Simulation summary

4H-SiC, As_{Si}-V_{Si}, 4H polytype, charge -2, spin 1/2, on the quasi-cubic site of Si and the quasi-cubic site of Si, about C1 symmetry, nucleus: C with 4 Si at 1.88 to 1.90 Å, 2.91 Å from the atom with the most spin | HSE06 | isotropic ¹³C hyperfine coupling constant: 16.6 MHz | axial component b of the carbon-13 hyperfine tensor (A∥ = a + 2b): 5.49 MHz | ∫(ρ↑ − ρ↓) dV over the atom's Voronoi cell: 0.047 electrons | N_s↑ − N_s↓ in the atom's PAW sphere: 0.003 electrons | spin-up minus spin-down p occupation in the atom's PAW sphere: 0.028 electrons